Crystal & Symmetry & Case & Theory & Remark & Result \\
\hline
GdY3Au4 & Pm & - & r²SCAN & - & calculated bandgap 0.00 eV \\
CaRu4B4 & P42/nmc & - & r²SCAN & - & mean atomic volume 11.6 Å³ per atom \\
Ta3NbSn & C2/c & 119Sn Mössbauer spectrum & r²SCAN & - & ⟨δ⟩ relative to CaSnO3 or SnO2 1.34 mm/s \\
Ni4AuSe8 & F-43m & - & r²SCAN & - & avg. Im ε_inter for λ from 800 to 2500 nm 30 \\
VAl & Pmma & - & r²SCAN & - & electronic DOS at the Fermi energy 0.61 per eV per atom \\
LaY15O24 & C2 & - & r²SCAN & - & modulus of elasticity in shear 63.6 GPa; E 167 GPa; transverse contraction ratio 0.31; density ρ 5.09 g cm⁻³; bulk modulus 146 GPa; elastic anisotropy (universal index) 0.11 \\
Zr8Mn & I4/mmm & - & r²SCAN & - & ρλ along the worst axis 13.6 ×10⁻¹⁶ Ω m²; degree of transport spin polarisation -41 % \\
La5Sn3O & I4/mcm & - & r²SCAN & metallic, and in good metals electrons carry most of the heat & K/μ 1.59; longitudinal speed of sound 3.76 km/s; transverse elastic wave velocity vt 2.20 km/s; average elastic wave velocity vm 2.44 km/s; Debye temperature TD 232 K; minimum lattice thermal conductivity 0.46 W/m-K \\
Co14NiPd & Amm2 & - & r²SCAN & - & mean atomic volume 10.9 Å³ per atom \\
C17H15NO4 & P1 & - & r2SCAN+rVV10 shifted to the HSE06 gap & - & n (λ = 589 nm, E at 37° to c) 1.58; n(589 nm) at 28° from the a axis 1.98; 589 nm refractive index along an indicatrix axis inclined at 46° to b 2.05 \\
Ti3PO2 & P-3m1 & - & r²SCAN & - & modulus of elasticity in shear 79.2 GPa; E 205 GPa; transverse contraction ratio 0.29; density ρ 4.91 g cm⁻³; bulk modulus 163 GPa; elastic anisotropy (universal index) 1.1 \\
SrNi4Bi12 & Im-3 & - & r2SCAN+rVV10 & - & Sr 4d contribution to N(EF) in states per eV per Sr atom 0.26; Ni 3d contribution to N(EF) in states per eV per Ni atom 0.63; Bi 6s contribution to N(EF) in states per eV per Bi atom 0.061; Bi 6p contribution to N(EF) in states per eV per Bi atom 0.41 \\